## a-InGaZnO4 at a low density of 5.24 g/cm³, H that isn't a hydroxyl's at an O vacancy holding one H (charge 0; with one electron trapped on metals)
DFT-r2SCAN results
remark: not checked against measurements; a learned potential made the glass; such forms are almost never the stable ones; some sites may ionize in a larger cell; some sites aren't minima in HSE06
average isotropic ¹H HFCC for 14 sites: 55 MHz
min a_iso(¹H) over 14 sites: 5 MHz
max. a_iso(¹H) over 14 sites: 149 MHz
standard deviation (1σ) of the ¹H isotropic hyperfine coupling constant over 14 sites: 45 MHz

## CH2N* → HCN* + H* on Mo(321)
harmonic transition-state theory on r2SCAN+rVV10//rev-vdW-DF2 results
remark: the same calculation in rev-vdW-DF2 missed its lab check on barriers
log10 k_f(200 °C) in s⁻¹: 7.2
log10 k_f(300 °C) in s⁻¹: 8.3
log10 k_f(400 °C) in s⁻¹: 9.1
log10 of the reverse rate constant in s⁻¹ at 300 °C, per site at unit coverages: 2.9

## indium gallium oxide (amorphous, 1 In per 2 Ga), O atom (neighbours Ga at 1.83 Å (which has 4 O), Ga at 1.90 Å (3 O), Ga at 1.94 Å (5 O); 2.32 Å from the defect) at an O vacancy holding two H (charge +1; as H2; the missing O was bonded to 4 Ga; nearest metals Ga at 1.9 Å, Ga at 2.2 Å, Ga at 2.3 Å, Ga at 2.3 Å and Ga at 3.3 Å)
HSE06 on r2SCAN geometries results
remark: a learned potential made the glass; this form is never the stable one in HSE06
s contribution to the local spin moment in the PAW sphere: 0.004 electrons
atomic p spin population (PAW sphere): 0.051 electrons

## the gas-phase dissociation GeH2(thf) → GeH2 + THF, thf: tetrahydrofuran
PBE0-D3(BJ)//ωB97X-D3(BJ) results
remark: not checked against measurements
BDE at 0 K: 0.77 eV

## wurtzite Al0.750Sc0.125Y0.125N, 180° domain wall, (11-20) wall plane, the armchair inversion boundary, one random arrangement of 240 sites
r2SCAN+rVV10 results
single-domain lattice constant a: 3.248 Å
c (single domain): 5.079 Å

## CH3CH2CH3 on Ru/Si-terminated RuSi(110) (CsCl prototype)
optB88-vdW//rev-vdW-DF2 results
remark: the same calculation in rev-vdW-DF2 missed its lab check on binding energies
Gibbs adsorption energy within the harmonic approximation at 200 °C and 10 Pa: 0.65 eV
Gibbs adsorption energy within the harmonic approximation at 300 °C and 10 Pa: 0.87 eV
Gibbs adsorption energy within the harmonic approximation at 400 °C and 10 Pa: 1.08 eV

## CH3NH2* → CH2NH2* + H* on W(110)
harmonic transition-state theory on rev-vdW-DF2 results
remark: this method missed its lab check on barriers
log10 k_f(200 °C) in s⁻¹: 6.2
log10 k_f(300 °C) in s⁻¹: 7.2
log10 k_f(400 °C) in s⁻¹: 8.0
log10 of the reverse rate constant in s⁻¹ at 300 °C, per site at unit coverages: 1.4
log10 of the fraction of gas-phase collisions with the surface that lead to reaction at 300 °C: 0.0

## OH-terminated amorphous Al2O3 (7.2 OH nm⁻²), reaction O-H* + MoO2Cl2 → O-MoO2Cl* + HCl at a full inhibitor layer of tris(dimethylamino)(methyl)silane (bound by SiMe(NMe2)3 + H* → SiC5H15N2* + C2H7N; 1.8 per nm²), 1.11 nm² cell, gas at 10 Pa
transition-state theory on rev-vdW-DF2//r2SCAN+rVV10 results
remark: not checked against measurements; one patch of a glass that a learned potential made; other bonds change too; the slab has a lower form; with estimated vibrations
Arrhenius activation energy of the reaction from the adsorbed state at 400 °C: 1.17 eV
log10 of the first-order rate constant for reaction of the adsorbed species, in s⁻¹, at 400 °C: 4.4
log10(k_−1/s⁻¹) for the reverse step at 400 °C: 9.9
log10 of the reactive uptake coefficient at 400 °C: -6.2

## ZrO2 (zirconium oxide) in Pca2_1, No. 29, point defect Ru(i), in the growth that favours it most, with chemical potentials relative to the elements of 0 eV for Ru
r2SCAN with HSE06 band edges results
remark: a lower state may be missing; an unsure finite-size correction; not checked against measurements
charge-state +4 formation energy (E_F at the VB maximum): -4.43 eV

## the gas-phase reaction SnCl3(NMe2) → SnCl2(NMe2) + Cl
CCSD(T)//PBE0-D3(BJ) results
bond dissociation enthalpy, ΔH_298: 324.5 kJ/mol

## gas-phase reaction AsH2 → AsH + H
r2SCAN-D4//PBE0-D3(BJ) results
bond dissociation enthalpy, ΔH_298: 290.5 kJ/mol

## gaseous CrO2H2, name: dihydridodioxochromium
r2SCAN-D4//ωB97X-D3(BJ) results
remark: not checked against measurements; the double hybrid and the other functionals disagree
ionisation energy (vertical): 12.04 eV
adiabatic IP (cation undergoes rearrangement): 8.24 eV
vertical electron affinity: 2.41 eV
adiabatic electron affinity E_ea: 3.03 eV
anion VDE: 3.37 eV

## amorphous SiO2 (4.1 OH/nm²), etch step (*O)2SiF(OH) + HF(g) + HF(g) → (*O)SiF2(OH) + *OH + HF(g) (HF breaking the Si-O back bond, with a second HF as the proton's relay), at a site where one Si atom starts bonded to F at 1.59, O at 1.59, O at 1.61, O at 1.63 Å, 1.45 nm² cell
ωB97M-V//r2SCAN+rVV10 results
remark: not checked against measurements; a better way to the gas may need less; one patch of a glass that a learned potential made; one site of one small amorphous model; the reference surface relaxed to a lower form; the surface is metastable, as it has a lower form
product desorption energy: 0.65 eV

## indium gallium oxide (amorphous, 1 In per 1 Ga), O atom (neighbours Ga at 1.88 Å (which has 4 O), In at 2.21 Å (6 O), In at 2.22 Å (6 O), In at 2.36 Å (6 O)), defect-free, quenched sample 3, 1 eV broadening, energy scale calibrated to ZnO's measured peak
LAK with a full core hole on r2SCAN geometries results
remark: not checked against measurements; a learned potential made the glass
absolute height of the 1st of 2 peaks in the oxygen K-edge absorption spectrum: 1.54 Mb
cross section at the 2nd of 2 maxima in the O K-edge NEXAFS: 0.80 Mb

## W adatom on a free-standing 1T-PtS2 monolayer containing a single top-layer S vacancy
r2SCAN+rVV10 results
remark: this method missed its lab check; a lower state that displaces an atom of the sheet isn't counted
binding energy at the most stable site, relative to the free atom (positive = bound): 5.83 eV
energy change on moving one W atom from the bulk to its most stable site: 2.53 eV

## pristine Ru(0001), reaction [C4H9S]* + RuCp2 → C5H5* + [C4H9S]Ru(C5H5) (RuCp2 = bis(cyclopentadienyl)ruthenium) at a full inhibitor layer of butanethiol (bound by BuSH → C4H9S* + ½ H2; 5.7 per nm²), less one molecule per cell,, 1.57 nm² cell, gas at 10 Pa
transition-state theory on optB88-vdW//r2SCAN+rVV10 results
remark: not checked against measurements; from a constrained structure, not a true saddle; includes a rearrangement of the surface; the top may be a constrained point on the way into the layer; with estimated vibrations
log10 of the first-order rate constant for reaction of the adsorbed species, in s⁻¹, at 250 °C: -12.2

## Si-alloyed anatase TiO2 with 1 Si on the Ti sublattice per 8 formula units, stress-free, space group P-42m, the ideal anatase cell's axes a ≤ b
DFT (LDA) results
remark: the same calculation in r2SCAN+rVV10 missed its lab check
soft-mode frequency along the a axis: 264 1/cm
frequency of the soft mode polarized along b: 264 1/cm
wavenumber of the soft transverse optical phonon polarised along c: 236 1/cm
relative contribution of the soft mode to the lattice dielectric constant along a: 0.26
relative weight of the soft mode in the phonon part of the permittivity (E ∥ b): 0.26
relative contribution of the soft mode to the lattice dielectric constant along c: 0.10

## H substituting for Se in free-standing monolayer 2H-WSe2
DFT-HSE06 results
remark: such sites, shapes and spins missed their lab check
d_NN(H–W), q = -1: 2.04 Å
Q_B(H) at q = -1: -0.41 e

## a-WO3 surface (4.1 OH nm⁻²) representing the native oxide of tungsten, reaction HfCpCl3 → Hf(C5H5)Cl2* + Cl* (HfCpCl3 = trichloro(cyclopentadienyl)hafnium), 1.46 nm² cell
ωB97M-V//r2SCAN+rVV10 results
remark: r2SCAN+rVV10 missed its lab check on barriers; one patch of a glass that a learned potential made
barrier height measured from the adsorbed state: 1.37 eV
transition-state energy relative to the separated reactants: 0.07 eV

## LuSi (lutetium monosilicide) in Cmcm, No. 63, point defect Cl(i)
PBEsol + defect scattering theory results
remark: not checked against measurements
average residual resistivity per at.% over crystal directions, dilute limit: 33.1 μΩ cm per at.%

## near-interface oxygen vacancy in a-HfO2/a-SiO2, 2.7 Å into the amorphous HfO2 from interface 1, at a site bonded to 3 Hf
DFT-HSE06 results
remark: one site in one model; shallow levels aren't counted; includes a wider rearrangement of the stack; a lower structure may be missing
lowest-formation-energy charge state with the Fermi level at the valence band edge of amorphous HfO2: 2 e
q at E_F = E_CBM of amorphous HfO2: 0.00 e

## Sr-doped, O-deficient tetragonal Hf0.5Zr0.5O2 (P42/nmc) with Sr on 6.25% of cation sites and compensating vacancies on 3.12% of O sites, clamped to the polar phase's (111) plane at +2% biaxial strain, in its own lowest orientation, one quasi-random Hf15Zr15Sr2O62 cell
DFT (LDA) results
remark: not checked against measurements; the tetragonal cell is distorted, and is tetragonal only on average
calculated band-gap energy (counting any defect levels): 3.73 eV

## monoclinic gallia, point defect N(O), charge 0, spin 1/2, on the O site with 3 Ga at a mean 1.87 Å, about Cs symmetry, nucleus: Ga with 5 O at 1.95 to 2.11 Å and 1 N at 1.96 Å, 1.96 Å from the atom with the most spin
r2SCAN on HSE06 geometries results
nuclear quadrupole coupling constant (NQCC) of gallium-69: -23.3 MHz
atomic spin population (Voronoi partitioning): -0.006 electrons

## Ru_4 cluster adsorbed on Ir(111), unreacted with the surface
DFT-PBEsol results
remark: the same calculation in r2SCAN+rVV10 missed its lab check
energy of the heaped or upright form less the flat-lying form: 1.15 eV